Simulation summary

CoRh4Zn2Sn (P4/mmm, #123) by r²SCAN → total magnetic moment per atom 0.42 μB per atom
Y3Zn3Al (C2/m, #12) by r²SCAN → CIELAB lightness 77, a* value 2, b* (CIELAB color) 9, chroma in the CIE L*a*b* colour space 9
Ge19P4Br4 (P-43n) by r²SCAN → band gap E_g neglecting spin-orbit coupling (r2SCAN) 1.89 eV
PtGaSn (F-43m) by r²SCAN → Pt–Ga nearest-neighbor distance 2.69 Å, Pt–Sn nearest-neighbor distance 2.69 Å
Tc(HF2)F4 (P-1, #2) by r2SCAN+rVV10 shifted to the HSE06 gap → long-wavelength refractive index 1.70, electronic contribution to the dielectric constant 2.91, real part of the complex refractive index at 589 nm 1.76, Δn (long-wavelength limit) 0.243, birefringence at 589 nm 0.285, energy at which direct absorption first reaches 1 per micrometre 2.57 eV
Sc6SiBi2 (P-62m, #189) by r²SCAN → scandium 3d density of states at the Fermi energy per eV per scandium atom 1.00, silicon 3p density of states at the Fermi energy per eV per silicon atom 0.083, bismuth 6s density of states at the Fermi energy per eV per bismuth atom 0.003, bismuth 6p density of states at the Fermi energy per eV per bismuth atom 0.078
YScCu3 (Cmcm) by r²SCAN → wavelength of the reflectance dip 460 nm, reflectivity at the dip wavelength 38 %
Pd8SnGe2 (C2/m) by r²SCAN → mean atoms-in-molecules (AIM) charge on Pd -0.23 e, mean atoms-in-molecules (AIM) charge on Sn 0.78 e, mean atoms-in-molecules (AIM) charge on Ge 0.53 e
LiRhP (P4/nmm) by r²SCAN → average volume per atom 15.0 Å³/atom
Tl3Tb2HoTe6 (C2/m, #12) by r2SCAN+rVV10 → formation energy -1.24 eV per atom
LuB2C2 (P4/mbm) by r²SCAN → average interband contribution to Im(ε) in the 800–2500 nm range 8.7
Ca3CuAu6Ge4 (Imm2, #44) by r²SCAN → interband contribution to ε_2 at 0.5 eV 46, interband contribution to ε_2 at 0.75 eV 41, interband contribution to ε_2 at 1 eV 28, interband contribution to ε_2 at 1.25 eV 27, interband contribution to ε_2 at 1.5 eV 24, interband contribution to ε_2 at 2 eV 19
Y6As5Se (C2/m) by r²SCAN → calculated band gap 0.00 eV
La5Co2Au (I4/mcm, #140) by r²SCAN → N(E_F) with SOC 0.79 per eV per atom
Zr2PtGa8 (P4/mmm, #123) by r²SCAN → reflectance (λ = 450 nm) 54 %, reflectance (λ = 550 nm) 56 %, reflectance (λ = 633 nm) 57 %, reflectance (λ = 650 nm) 58 %
Fe2Pd9Te (P4/mmm) by r²SCAN → maximum spin moment within an atomic sphere 3.60 Bohr magnetons
ScHfRhGa (P4mm, #99) by r²SCAN → wavelength of the reflectance dip 390 nm, reflectivity at the dip wavelength 44 %
ferroelectric LiTaO3 (R3c, #161) by r²SCAN → electron DOS effective mass 4.3 m_e, effective density of states in the conduction band at 300 K 2.3e+20 cm^-3, energy separation between the two lowest conduction bands 0.00 eV, effective mass of holes 3.1 m_e, hole DOS mass m_dh 7.3 m_e, effective density of states at the valence band edge at 300 K 5e+20 cm^-3
C7H10B2O5 (P-1) by r2SCAN+rVV10 → compression modulus 16 GPa
Fe2Pd3Cu (P4/mmm) by r²SCAN → compression modulus 175 GPa
Ca3GeBr2 (Immm) by r2SCAN+rVV10 → E above hull 18 meV per atom, energy of cohesion 3.78 eV per atom, ρ_calc 3.43 g/cm^3
Mn4GeSe8 (F-43m, #216) by r2SCAN with spin–orbit coupling → total spin magnetisation (μ₀M_spin) 0.60 T
LaMg4Ga2 (P42/mnm, #136) by r²SCAN → lanthanum 5d density of states at the Fermi energy per eV per lanthanum atom 1.21, lanthanum 4f density of states at the Fermi energy per eV per lanthanum atom 0.10, gallium 4s density of states at the Fermi energy per eV per gallium atom 0.041, gallium 4p density of states at the Fermi energy per eV per gallium atom 0.65
LiSrBO3 (P21/c) by r²SCAN → hole effective mass m_h* at 7° from the (001) normal 2.3 m_e, hole effective mass along the b axis 3.0 m_e, effective mass of holes at 7° to the a-axis 12 m_e